{"formula": "cubic La4Pd12Zn", "sg": "Im-3m", "xc": "r²SCAN", "bare Drude plasma energy [eV]": 3.14, "energy of the lowest-lying plasmon [eV]": 9.91, "solar energy absorption of an opaque layer [%]": 51, "visible light transmission (VLT) through a 10 nm film [%]": 23, "mean ε2 over 800–2500 nm (interband only, no Drude term)": 15}
{"formula": "tetragonal Sc5Ni4Rh", "sg": "P4/mmm", "xc": "r²SCAN", "bare Drude plasma energy [eV]": 5.50, "minimum principal-axis bare plasma energy ħω_p,min [eV]": 5.38, "energy of the lowest-lying plasmon [eV]": 13.00, "−Re(ε)/Im(ε) at a wavelength of 633 nm": 0.29, "solar energy absorption of an opaque layer [%]": 41, "visible light transmission (VLT) through a 10 nm film [%]": 50}
{"formula": "triclinic C20H20AsF6O4S12", "sg": "P-1", "xc": "r2SCAN+rVV10", "bare Drude plasma energy [eV]": 0.59, "minimum principal-axis bare plasma energy ħω_p,min [eV]": 0.02, "energy of the lowest-lying plasmon [eV]": 0.58, "transparency bandwidth above the plasmon resonance [eV]": 2.14, "solar energy absorption of an opaque layer [%]": 88, "visible light transmission (VLT) through a 10 nm film [%]": 93}
{"formula": "LaFeAl3", "sg": "Pm-3m", "xc": "r²SCAN", "bare Drude plasma energy [eV]": 2.07, "energy of the lowest-lying plasmon [eV]": 14.05, "solar energy absorption of an opaque layer [%]": 51, "visible light transmission (VLT) through a 10 nm film [%]": 24, "mean ε2 over 800–2500 nm (interband only, no Drude term)": 22}
{"formula": "Sc2MgIr4Ga", "sg": "P4/mmm", "xc": "r²SCAN", "bare Drude plasma energy [eV]": 5.35, "energy of the lowest-lying plasmon [eV]": 13.60, "−Re(ε)/Im(ε) at a wavelength of 633 nm": 0.21, "solar energy absorption of an opaque layer [%]": 43, "visible light transmission (VLT) through a 10 nm film [%]": 27, "spectral extent of optical hyperbolicity [eV]": 0.00}
{"formula": "Rh2MnAl", "sg": "P4/mmm", "xc": "r²SCAN", "bare Drude plasma energy [eV]": 4.33, "minimum principal-axis bare plasma energy ħω_p,min [eV]": 4.10, "energy of the lowest-lying plasmon [eV]": 17.10, "solar energy absorption of an opaque layer [%]": 46, "visible light transmission (VLT) through a 10 nm film [%]": 28, "spectral extent of optical hyperbolicity [eV]": 0.00}
{"formula": "tetragonal NiIr4CuGa2", "sg": "P4/mmm", "xc": "r²SCAN", "bare Drude plasma energy [eV]": 5.44, "minimum principal-axis bare plasma energy ħω_p,min [eV]": 5.29, "energy of the lowest-lying plasmon [eV]": 20.56, "solar energy absorption of an opaque layer [%]": 41, "visible light transmission (VLT) through a 10 nm film [%]": 21, "spectral extent of optical hyperbolicity [eV]": 0.00}
{"formula": "tetragonal Cu2Au5Ga", "sg": "I4/mmm", "xc": "r²SCAN", "bare Drude plasma energy [eV]": 6.89, "minimum principal-axis bare plasma energy ħω_p,min [eV]": 6.72, "−Re(ε)/Im(ε) at a wavelength of 633 nm": 1.1, "solar energy absorption of an opaque layer [%]": 24, "visible light transmission (VLT) through a 10 nm film [%]": 34, "spectral extent of optical hyperbolicity [eV]": 0.00}